r2SCAN meta-GGA predicts that a Zn atom (bonded to 5 O; 3.47 Å from the defect) at an O vacancy holding one H (charge +1; as H on metal; the missing O was bonded to 2 Ga and 1 Zn; nearest metals Zn at 1.9 Å, Ga at 2.0 Å, Ga at 3.1 Å, Zn at 3.3 Å and Zn at 3.5 Å) in amorphous gallium zinc oxide with an atomic Ga:Zn ratio of 1:1 (remark: such values missed their lab check; a learned potential made the glass) has a ⁶⁷Zn NQCC (C_Q) of 13.2 MHz and a quadrupole asymmetry parameter η of 0.87.
r2SCAN meta-GGA predicts that a Zn atom (bonded to 5 O at 1.90 to 2.23 Å) in amorphous 2:1:2 indium-gallium-zinc oxide (defect-free quenched configuration #6) (remark: such values missed their lab check; a learned potential made the glass) has a ⁶⁷Zn NQCC (C_Q) of 25.8 MHz and a quadrupole asymmetry parameter η of 0.83.
HSE06 on r²SCAN geometries predicts that a Zn atom (bonded to 4 O; 2.75 Å from the defect) at interstitial H (charge -1; as a hydroxyl; nearest metals Zn at 2.5 Å, Zn at 2.5 Å, Zn at 2.6 Å, Zn at 2.7 Å and In at 2.9 Å) in amorphous indium zinc oxide with an atomic In:Zn ratio of 1:5 (remark: such values missed their lab check; a learned potential made the glass; it may ionize in a larger cell; metals trap two of the electrons, and in HSE06 such forms are almost never as stable as charge +1; includes a lasting rearrangement of the glass) has a ⁶⁷Zn NQCC (C_Q) of 11.9 MHz.
r2SCAN meta-GGA predicts that a Zn atom (bonded to 5 O at 1.99 to 2.29 Å) in amorphous In-Ga-Zn oxide (In:Ga:Zn = 1:4:1) (defect-free, quenched sample 6) (remark: such values missed their lab check; a learned potential made the glass) has a ⁶⁷Zn NQCC (C_Q) of 15.4 MHz and a quadrupole asymmetry parameter η of 0.62.
HSE06 on r²SCAN geometries predicts that a Zn atom (bonded to 4 O; 3.24 Å from the defect) at an O vacancy holding one H (charge -1; as H on metal; the missing O was bonded to 4 Zn; nearest metals Zn at 1.7 Å, Zn at 1.8 Å, Zn at 2.3 Å, Zn at 3.2 Å and Zn at 3.4 Å) in amorphous indium zinc oxide with an atomic In:Zn ratio of 1:2 (remark: such values missed their lab check; a learned potential made the glass; it may ionize in a larger cell; metals trap two of the electrons, and in HSE06 such forms are almost never as stable as charge +1; includes a lasting rearrangement of the glass) has a ⁶⁷Zn NQCC (C_Q) of 6.4 MHz.
LAK on r²SCAN geometries gives a Zn atom (bonded to 4 O; 3.45 Å from the defect) at an O vacancy holding one H (charge -1; as H on metal; the missing O was bonded to 3 In and 1 Zn; nearest metals Zn at 2.1 Å, In at 2.3 Å, In at 2.5 Å, In at 2.5 Å and In at 2.8 Å) in amorphous InGaZnO4 with a low mass density of 5.53 g cm⁻³ (remark: such values missed their lab check; a learned potential made the glass; it may ionize in a larger cell; metals trap two of the electrons, and in HSE06 such forms are almost never as stable as charge +1) a ⁶⁷Zn NQCC (C_Q) of 27.9 MHz.
r2SCAN meta-GGA predicts that a Zn atom (bonded to 4 O; to 5 O without the defect; 3.57 Å from the defect) at interstitial H (charge -1; as a hydroxyl; nearest metals Zn at 2.2 Å, Zn at 2.4 Å, Ga at 2.4 Å, Zn at 2.7 Å and Zn at 2.8 Å) in amorphous 1:3:6 indium-gallium-zinc oxide (remark: such values missed their lab check; a learned potential made the glass; metals trap two of the electrons, and in HSE06 such forms are almost never as stable as charge +1; includes a lasting rearrangement of the glass) has a ⁶⁷Zn NQCC (C_Q) of 38.0 MHz and a quadrupole asymmetry parameter η of 0.36.
HSE06 on r²SCAN geometries predicts that a Zn atom (bonded to 5 O at 1.95 to 2.38 Å) in amorphous In-Ga-Zn oxide (In:Ga:Zn = 5:1:6) (defect-free, quenched sample 7) (remark: such values missed their lab check; a learned potential made the glass) has a ⁶⁷Zn NQCC (C_Q) of -15.4 MHz.
HSE06 on r²SCAN geometries gives a Zn atom (with a share of the trapped electrons; neighbours O at 1.98, 2.07 and 2.09 Å; nearest metal Zn at 2.54 Å; 1.74 Å from the defect) at an O vacancy (charge 0; the missing O was bonded to 4 Zn; nearest metals Zn at 1.3 Å, Zn at 1.7 Å, Zn at 1.8 Å, Zn at 2.9 Å and Zn at 3.5 Å) in amorphous gallium zinc oxide with an atomic Ga:Zn ratio of 1:5 (remark: such values missed their lab check; a learned potential made the glass) a ⁶⁷Zn NQCC (C_Q) of 15.9 MHz and a quadrupole asymmetry parameter η of 0.75.
r2SCAN meta-GGA predicts that a Zn atom (bonded to 6 O; 3.59 Å from the defect) at interstitial H (charge -1; as H on metal; nearest metals In at 1.8 Å, In at 2.2 Å, Zn at 2.8 Å, In at 3.2 Å and Ga at 3.4 Å) in amorphous 3:2:1 indium-gallium-zinc oxide (remark: such values missed their lab check; a learned potential made the glass; usually not the lowest form at this charge) has a ⁶⁷Zn NQCC (C_Q) of 20.3 MHz and a quadrupole asymmetry parameter η of 0.84.
HSE06 on r²SCAN geometries predicts that a Zn atom (bonded to 5 O at 1.95 to 2.25 Å) in amorphous 2:1:3 indium-gallium-zinc oxide (defect-free quenched configuration #4) (remark: such values missed their lab check; a learned potential made the glass) has a ⁶⁷Zn NQCC (C_Q) of 27.4 MHz.
HSE06 on r²SCAN geometries predicts that a Zn atom (bonded to 4 O; 3.15 Å from the defect) at interstitial H (charge -1; as H on metal; nearest metals Zn at 1.6 Å, Zn at 2.4 Å, Zn at 2.4 Å, Zn at 2.7 Å and Zn at 3.2 Å) in amorphous In-Zn oxide (In:Zn = 1:3) (remark: such values missed their lab check; a learned potential made the glass; usually not the lowest form at this charge; includes a lasting rearrangement of the glass) has a ⁶⁷Zn NQCC (C_Q) of 24.0 MHz.
HSE06 on r²SCAN geometries gives a Zn atom (bonded to 4 O; 3.74 Å from the defect) at an O vacancy (charge 0; the missing O was bonded to 4 Zn; nearest metals Zn at 1.6 Å, Zn at 1.7 Å, Zn at 1.8 Å, Zn at 1.8 Å and Ga at 3.5 Å) in amorphous In-Ga-Zn oxide (In:Ga:Zn = 1:1:4) (remark: such values missed their lab check; a learned potential made the glass) a ⁶⁷Zn NQCC (C_Q) of -16.9 MHz.
LAK on r²SCAN geometries predicts that a Zn atom (with a share of the trapped electrons; neighbours O at 1.99, 2.10 and 2.35 Å; nearest metal Ga at 2.37 Å; 3.24 Å from the defect) at an O vacancy holding one H (charge -1; as H on metal; the missing O was bonded to 2 Ga and 2 Zn; nearest metals Ga at 1.6 Å, Ga at 2.1 Å, Zn at 2.4 Å, Zn at 3.3 Å and Zn at 3.4 Å) in amorphous gallium zinc oxide with an atomic Ga:Zn ratio of 2:1 (remark: such values missed their lab check; a learned potential made the glass; metals trap two of the electrons; includes a lasting rearrangement of the glass) has a ⁶⁷Zn NQCC (C_Q) of -31.3 MHz and a quadrupole asymmetry parameter η of 0.78.
r2SCAN meta-GGA gives a Zn atom (bonded to 4 O at 1.88 to 2.18 Å) in amorphous In-Zn oxide (In:Zn = 1:1) (defect-free, quenched sample 6) (remark: such values missed their lab check; a learned potential made the glass) a ⁶⁷Zn NQCC (C_Q) of 34.5 MHz and a quadrupole asymmetry parameter η of 0.42.
r2SCAN meta-GGA gives a Zn atom (bonded to 3 O and 1 H; to 4 O without the defect; 1.72 Å from the defect) at an O vacancy holding one H (charge +1; as H on metal; the missing O was bonded to 2 In and 2 Zn; nearest metals Zn at 1.8 Å, Zn at 2.0 Å, In at 2.1 Å, In at 3.0 Å and In at 3.7 Å) in amorphous In-Zn oxide (In:Zn = 2:1) (remark: such values missed their lab check; a learned potential made the glass; includes a lasting rearrangement of the glass) a ⁶⁷Zn NQCC (C_Q) of 20.5 MHz and a quadrupole asymmetry parameter η of 0.88.